Simulation summary

NbVPt3Zn in No. 139 by r²SCAN => average volume per atom 15 A^3/atom
Ba2SrB2O6 in No. 166 by AM05 => average electron effective mass 0.54 m₀
ScCuSi in No. 189 by SCAN (remark: doubtful: it includes the strain energy of another functional's geometry) => formation energy per atom -0.7 eV/atom
Cu2SnTe3 in No. 44, -0.8% equibiaxial strain in (001) by PBEsol => density of states N(E) averaged over approximately E_F ± 0.2 eV 0.158 states/eV per atom, strain energy 0.686 meV atom⁻¹, mean in-plane stress σ_∥ (positive = tensile) -0.494 GPa
IrCo7 in No. 225 by r²SCAN+rVV10 => density of states N(E) averaged over approximately E_F ± 0.2 eV 0.739 states/eV per atom, DOS spin polarization near E_F -55.38 %, maximum site-projected spin moment 1.987 Bohr magnetons
NiCo2Si2 in No. 156, in the unit cell of NiCo2Ge2 by r²SCAN => mean nearest-neighbour distance 2.338 Å, d_avg (Si site to first-shell neighbours) 2.476 Å
Nb4CuGa in No. 97 by r²SCAN => minimum optical phonon frequency ω_min at the Γ point (imaginary modes negative) 106.7 1/cm
MgAgVO4 in I-4 by PBEsol => average volume per atom 15 A^3/atom
BaPb3SbSe2Br in No. 71 by PET-OMAD-S (machine-learned potential) => formation energy per atom -0.7 eV/atom
Ta2N in No. 194, in the unit cell of Re2N by HSEsol => computed band gap 0.0 eV [observed: unstrained Ta2N (hexagonal, P63/mmc): band gap = 0 eV (metallic, no gap)]
HgZn4SeTe4 in Cm, +0.75% biaxial strain in the (001) plane by r²SCAN => average volume per atom 29 A^3/atom
Ti3NbMoAl in I4/mmm by HSE06 => formation energy per atom -0.1 eV/atom
ZnHfN2 in No. 166 by PBEsol => computed band gap 1.1 eV
KSrP in No. 166 by PBEsol => bulk modulus K 28 GPa
Zr6Ti4AgPd in I4/mmm by PET-MAD-S 1.6 (machine-learned potential) => formation energy per atom -0.1 eV/atom
Cs2CaMgSb2 in P-4m2 by r²SCAN0 => computed band gap 2.6 eV
Na2In2Se3Te in No. 5 by PBEsol => average electron effective mass 0.19 m₀
CrNbC2 in No. 25 by LDA => density of states N(E) averaged over approximately E_F ± 0.2 eV 0.767 states/eV per atom, average Fermi velocity 2.730 10⁵ m/s
CaPdAl6 in No. 123, -0.8% equibiaxial strain in (001) by PBEsol => average volume per atom 19 A^3/atom
Y2LuAlO6 in No. 148 by SevenNet-l3i5+D3(BJ) (machine-learned potential) => average volume per atom 12 A^3/atom
Sr3Ti2ZrO9 in No. 164 by PET-OMAD-S+D3(BJ) (machine-learned potential) => average volume per atom 12 A^3/atom
Ga2Al4N5P in No. 156 by optB88-vdW => density of states N(E) averaged over approximately E_F ± 0.4 eV 0.055 states/eV per atom
CdHg2ZnTe4 in No. 82 by MACE-MPA-0 (machine-learned potential) (remark: without LO-TO splitting) => highest optical phonon frequency at Γ 154 1/cm
Sc3CdGa2 in No. 123 by r²SCAN+D3(BJ) => density of states N(E) averaged over approximately E_F ± 0.2 eV 0.543 states/eV per atom
Ir5Ni in No. 123, +1% equibiaxial strain in (110) by vdW-DF => density of states N(E) averaged over approximately E_F ± 0.2 eV 1.231 states/eV per atom, strain energy 3.900 meV atom⁻¹, mean in-plane stress σ_∥ (positive = tensile) 4.305 GPa
TlInSeI6 in No. 82 by r²SCAN => formation energy per atom -0.4 eV/atom
Li2RaGeSe4 in No. 121, -1.6% equibiaxial strain in (001) by B3PW91 => computed minimum direct band gap 2.846 eV, strain energy 2.870 meV atom⁻¹, mean in-plane stress σ_∥ (positive = tensile) -1.020 GPa
YAu2Si2 in I4/mmm by PBEsol => density of states N(E) averaged over approximately E_F ± 0.2 eV 0.236 states/eV per atom, isotropic shear modulus μ (Hill approximation) 49.20 GPa, aggregate Young's modulus Y (VRH) 131.2 GPa, second-order elastic constant C11 188.9 GPa, second-order elastic constant C12 74.34 GPa, second-order elastic constant C13 115.2 GPa
Nb4Rh in No. 166 by optB86b-vdW => density of states N(E) averaged over approximately E_F ± 0.2 eV 0.905 states/eV per atom
Hg3Zn2STe4 in No. 8 by vdW-DF3-opt1 (remark: doubtful: it includes the strain energy of another functional's geometry) => formation energy per atom -0.2 eV/atom
cubic BaF2 in Fm-3m, -3% biaxial strain in the (001) plane by PBE0 => computed minimum direct band gap 9.832 eV [observed: unstrained BaF2 (fluorite, Fm-3m): smallest direct gap = 11.0 eV (single crystal, Γ15-Γ1 interband transition, above exciton peak, reflection spectra)]
Rb2AuCuS2 in No. 12 by SOGGA11 => formation energy per atom -0.6 eV/atom